Simulation summary

Task: estimate the r²SCAN result for a (001)-oriented NbTa4C4 surface (I4/m) (d_slab = 4.4 Å).
Answer: surface energy γ 2.11 J m⁻²

Task: estimate the HSEsol result for Bi2Se3 (R-3c).
Answer: calculated minimum vertical band gap 1.503 eV
Measurements on Bi2Se3 (rhombohedral, R-3m) find a band gap of 0.3 eV (single crystal).

Q: What does OFR2 give for Sc6MoAs2 (P-62m) (remark: doubtful: it includes the strain energy of another functional's geometry)?
A: The formation energy per atom is -0.70 eV per atom.

Task: estimate the GGA-PBEsol result for IrCo3Ti2 (R-3m) (remark: doubtful: the cell and its end members may not have kept one structure).
Answer: mixing energy relative to TiCo2 and TiIr2 in the Fd-3m structure -62.44 meV/atom

Task: estimate the LDA (VWN) result for a (10-11)-oriented Ag3Pd surface (P6_3/mmc) (d_slab = 10.1 Å) (remark: doubtful: it includes the strain energy of another functional's geometry).
Answer: surface energy γ 1.49 J m⁻²

Task: estimate the r²SCAN result for a (100)-oriented AlAu8 surface (C2/m) (d_slab = 13.2 Å).
Answer: calculated electronic band gap 0.00 eV

Task: estimate the PET-MAD-S 1.6 (machine-learned potential) result for GaRh6Mo (P4/mmm).
Answer: elastic stiffness constant C44 156.7 GPa, Voigt-Reuss-Hill Poisson ratio ν_VRH 0.295, v_L (polycrystal) 5.684 km s⁻¹, transverse acoustic velocity v_T in polycrystalline form 3.063 km s⁻¹ and Debye temperature (elastic) 423.8 K

Task: estimate the HSE result for F substituting for O (site 2 of 4) in Ba2MnO3 (C2/c) (1 in 12) (remark: not the ground state).
Answer: calculated largest eigenvalue gap in the neighborhood of the Fermi level 1.291 eV, calculated energy gap between occupied and unoccupied states 1.291 eV, cell spin magnetic moment 19 μB and largest on-site spin moment 4.119 μB

Q: What does r2SCAN+D3(BJ) give for Ca4S3OCl4 (C2) (remark: doubtful: the cell and its end members may not have kept one structure)?
A: The mixing energy relative to CaOCl and CaSCl in the C2/m structure is -1.196 meV/atom.

Q: What does HSE give for a (001)-oriented strontium selenate surface (I4_1/a) (d_slab = 12.1 Å)?
A: The average distance from each atom to its closest neighbor is 1.799 Å, the film thickness measured between the outermost atomic centers is 11.01 Å and the shortest interatomic contact is 1.635 Å.

Task: estimate the HSE06+D3(BJ) result for Ir substituting for Se (site 2 of 2) in GaSe (P-6m2) (25% Ir).
Answer: cell spin magnetic moment 1 μB

Task: estimate the r²SCAN result for a Ti-for-Si substitution (Ti_{Si}) in hexagonal yttrium disilicide (1-in-24 replacement).
Answer: lattice parameter a 4.092 Å, c 3.986 Å, average of the 3 shortest interatomic distances from the doping site 2.392 Å and relative variation of the volume per atom 0.972 %

Q: What does GGA-PBEsol give for a neutral missing Zr atom (V_{Zr}) (site 3 of 3) in Zr2S3 (C2/m) (calculated in a cell of 30 atoms)?
A: The N(E) within ~0.4 eV of E_F is 0.341 states/eV per atom.

Q: What does HSE give for a Mg-for-Bi substitution (Mg_{Bi}) (site 2 of 2) in V2Bi4O11 (P-1) (1-in-8 replacement)?
A: The calculated largest eigenvalue gap in the neighborhood of the Fermi level is 2.065 eV, the calculated energy gap between occupied and unoccupied states is 1.052 eV, the cell spin magnetic moment is 1 μB and the largest on-site spin moment is 0.168 μB.

Task: estimate the rMS-RPBEl result for the (110) surface of MgZrPtPd (F-43m) (11.4 Å film) (remark: doubtful).
Answer: N(E) within ~0.2 eV of E_F 0.614 states/eV per atom

Task: estimate the r²SCAN result for ordered HfTe0.75Se0.25 (C2).
Answer: volume per atom 22.4 Å³ per atom